Q: What does r²SCAN give for eta-carbide Fe3W3C?
A: The largest atomic moment is 2.71 μB, the magnetisation is 1.02 T, the size of the spin polarisation at Fermi level is 6 % and the lead of parallel spins over the best other order is 84 meV per magnetic atom.

Task: estimate the r2SCAN+rVV10 result for CuY2Ge3(11-21) (P6/mmm).
Answer: surface energy 1.2 J/m2

Task: estimate the ensemble Monte Carlo (on r2SCAN's valleys corrected by HSE06, with an input set by hand) result for CuYBaSe3 (Cmcm) (bands: hse06, direction: fastest, kelvin: 300, field: 100, length: 50, deformation: 3) (remark: with an input chosen by hand).
Answer: maximum drift velocity of electrons 0.70 10⁷ cm/s, field at which electrons reach 90% of their maximum velocity 130 kV/cm, field at the electrons' peak velocity 190 kV/cm, fall of the electrons' velocity between the field of its maximum and twice that field 25 %, drift velocity of electrons at 100 kV/cm 0.52 10⁷ cm/s and mean energy of electrons at 100 kV/cm 0.068 eV

Q: What does HSE give for ordered Mg0.2Cd0.8O (I-4)?
A: The calculated band gap is 1.6 eV.

Task: estimate the Boltzmann equation in r2SCAN result for Ca5Sb2Te2 (Cmce).
Answer: share of the lattice thermal conductivity that is tunnelling between modes at 300 K by the Boltzmann equation in r2SCAN 20.91 %, ratio of the best direction's lattice thermal conductivity to the worst's at 300 K by the Boltzmann equation in r2SCAN 1.20, lattice thermal conductivity in its worst direction at 300 K by the Boltzmann equation in r2SCAN 0.83 W/(m K), mean width of the phonons, as a share of their frequency, at 300 K by the Boltzmann equation in r2SCAN 3.41 %, mean lattice thermal conductivity at 300 K by the Boltzmann equation in r2SCAN 0.94 W/(m K) and mean lattice thermal conductivity in r2SCAN at 300 K in grains of 20 nm 0.61 W/(m K)

Task: estimate the r²SCAN result for the (001) surface of BaTi4O9 (Pmmn).
Answer: surface energy 0.6 J/m2

Task: estimate the HSE06, with r2SCAN's spin-orbit correction result for Sr7TiN6 (Pbcn).
Answer: calculated band gap in the photodiode 2.41 eV

Task: estimate the r²SCAN result for V2KI6 (P-31m) (remark: the magnetic order is undecided).
Answer: magnetic moment 0.6 μB/atom

Q: What does r²SCAN give for InAuSe2 (I-42m)?
A: The volume is 29 Å³/atom.

Q: What does Boltzmann equation in PET-MAD, on a structure that the potential relaxed and DFT didn't give for Cd3ZnS4 (P-43m) (temperature: 300)?
A: The mean lattice thermal conductivity at 300 K by the Boltzmann equation in a learned potential is 10.27 W/(m K), the lattice thermal conductivity in its best direction at 300 K by the Boltzmann equation in a learned potential is 10.27 W/(m K), the lattice thermal conductivity in its worst direction at 300 K by the Boltzmann equation in a learned potential is 10.27 W/(m K), the ratio of the best direction's lattice thermal conductivity to the worst's at 300 K by the Boltzmann equation in a learned potential is 1.00, the mean lattice thermal conductivity with one isotope of each element at 300 K by the Boltzmann equation in a learned potential is 10.77 W/(m K) and the mean width of the phonons, as a share of their frequency, at 300 K by the Boltzmann equation in a learned potential is 0.87 %.

Q: What does time-dependent r2SCAN give for Os2Eu2B2C (C2/m)?
A: The main peak of electron energy loss by TDDFT is 31.7 eV.

Q: What does r²SCAN give for BeHg3Te4 (P-43m)?
A: The electronic permittivity by r2SCAN is 11.56.

Task: estimate the r²SCAN result for the (101) surface of Ba2CuScO4 (P4/mmm).
Answer: ionization potential 3.1 eV

Q: What does HSE give for TaNd3O7 (Cmcm)?
A: The formation energy is -3.4 eV/atom.

Task: estimate the strained cells' levels (r2SCAN, without spin-orbit coupling) result for AgCsTe3 (C2/c).
Answer: electrons' deformation potential 1.3 eV

Task: estimate the r2SCAN, with independent particles result for Mn3Ta5 (P-4m2).
Answer: film's extinction coefficient k at 365 nm 2.95 and film's refractive index n at 365 nm 2.43

Q: What does r²SCAN give for Y3Sb2Te(10-13) (P-3m1)?
A: The surface energy is 0.7 J/m2.

Task: estimate the r²SCAN result for TiBi2O5(110) (Cmc2_1).
Answer: surface energy 0.8 J/m2

Q: What does r2SCAN with the coupling to phonons give for Os12Sc2P7 (P-6)?
A: The Sommerfeld coefficient γ in r2SCAN is 36.17 mJ/(mol K²).

Q: What does r²SCAN give for Tm4S3 (Cmmm)?
A: The resistivity at 300 K of a square wire 8 nm wide in r2SCAN, with any correction for spin-orbit coupling is 59.9 μΩ cm, the Drude lifetime of the electrons at 300 K in r2SCAN, with any correction for spin-orbit coupling is 9.9 fs, the phonon-limited resistivity at 77 K by Ziman's formula in r2SCAN, with any correction for spin-orbit coupling is 7.97 μΩ cm, the plasma energy in r2SCAN, with any correction for spin-orbit coupling is 3.38 eV, the rise of the phonon-limited resistivity with temperature at 300 K is 0.358 % per K and the ratio of the highest to the lowest resistivity by direction in r2SCAN, with any correction for spin-orbit coupling is 1.38.

Q: What does r²SCAN give for Ba3In (Pnma)?
A: The root-mean-square Fermi velocity is 1.53 10⁵ m/s, the plasma frequency along a is 0.56 eV, the plasma frequency along b is 0.56 eV and the plasma frequency along c is 0.71 eV.

Task: estimate the HSE result for Ag4BaTe3 (P4/mmm).
Answer: calculated least direct gap 1.05 eV

Q: What does r2SCAN+rVV10 give for Bi2SrLi2 (P4/nmm)?
A: The calculated band gap is 0.0 eV.

Task: estimate the r2SCAN, for one domain at 0 K result for chalcopyrite ZnSiAs2.
Answer: size of the longitudinal piezoelectric coefficient d along c 0.0 pC/N